Formula, System, Theory, Remark, Result
gaseous Si(NsBu2), name: (di-sec-butylamido)silicon, ωB97M-V//ωB97X-D3(BJ), a ground state's spin is unsure, Si 3p component of the MO hosting the attached electron after geometry relaxation of the anion 82 %; N 2p component of the MO hosting the attached electron after geometry relaxation of the anion 12 %; excess-electron orbital weight outside the occupied free-atom shells (relaxed anion) 5 %; rms radius of the added electron's orbital at the anion equilibrium geometry 2.3 angstrom
gaseous SiCl2(NiPr2), name: dichloro(diisopropylamido)silicon, ωB97M-V//ωB97X-D3(BJ), -, Si 3p component of the MO hosting the attached electron after geometry relaxation of the anion 37 %; Si 3s component of the MO hosting the attached electron after geometry relaxation of the anion 29 %; Cl 3p component of the MO hosting the attached electron after geometry relaxation of the anion 21 %; rms radius of the added electron's orbital at the anion equilibrium geometry 1.9 angstrom
gaseous SiMe2(NHtBu), name: (tert-butylamido)dimethylsilicon, ωB97M-V//ωB97X-D3(BJ), -, Si 3p component of the MO hosting the attached electron after geometry relaxation of the anion 57 %; Si 3s component of the MO hosting the attached electron after geometry relaxation of the anion 20 %; H 1s component of the MO hosting the attached electron after geometry relaxation of the anion 9 %; C 2p component of the MO hosting the attached electron after geometry relaxation of the anion 6 %; excess-electron orbital weight outside the occupied free-atom shells (relaxed anion) 4 %; rms radius of the added electron's orbital at the anion equilibrium geometry 1.9 angstrom